Simulation summary

crystal & space group & system & method & remark & E_vac − E_CBM [eV] \\
\hline
α-calcium hydride & - & (010)-oriented surface, 5.3 Å thick layer & RPBE & - & 1.2 \\
GaAl₂Sb₃ & Imm2 & (010)-oriented surface, 19.8 Å thick layer & HSE06@PBE & - & 3.8 \\
α-sodium disulfide & - & (10-10)-oriented surface, 11.1 Å thick layer & DFT (PBE) & - & 3.5 \\
chromium(II) iodide (CrI₂) & Cmc2₁ & sheet, number of layers: 1 & r2SCAN+rVV10 & - & 4.3 \\
ordered In₀.₆Ga₀.₄As & Cm & (11-20)-oriented surface, 8.4 Å thick layer & r2SCAN meta-GGA & - & 3.9 \\
GaAl₃As₃Bi & R3m & (11-20)-oriented surface, 4.1 Å thick layer & r2SCAN meta-GGA & - & 3.6 \\
Te8Se & C2 & (100) surface, 11.1 Å film & DFT (PBEsol) & - & 4.2 \\
Zn₂AsBr & - & sheet & DFT-LDA & doubtful & 4.2 \\